| formula | case | theory | remark | Si IAO charge (ground state) [e] |
|---|---|---|---|---|
| SiO2/Si(001) | Si atom (bonded to 2 O at 1.65 to 1.66 Å and 2 Si at 2.34 to 2.35 Å; 0.6 Å into the Si from the interface) in a stack | HSE06 | one small model of the interface | 1.08 |